1. YScSi2O7 (space group #12), C2 site ordering, fraction of unlike pairs = 67%: HSE03 (remark: doubtful: it includes the strain energy of another functional's geometry) total energy with respect to the C2 configuration with 100% unlike-atom pairs 0.473 meV/atom
2. selenium monosulfide (space group #5), C2 site ordering, fraction of unlike pairs = 33%: PET-MAD-S 1.6 (machine-learned potential) (remark: doubtful: it includes the strain energy of another functional's geometry) total energy with respect to the C2 configuration with 100% unlike-atom pairs -26.39 meV/atom
3. LuScSi2O7 (space group #15), C2 site ordering, fraction of unlike pairs = 33%: PBEsol (remark: doubtful: a label or description may not fit the structure that was computed) total energy with respect to the C2 configuration with 100% unlike-atom pairs 9.074 meV/atom
4. ZrGe2SiO8 (space group #1): PW91 (remark: doubtful: it includes the strain energy of another functional's geometry) total energy with respect to the C2 configuration with 100% unlike-atom pairs -4.330 meV/atom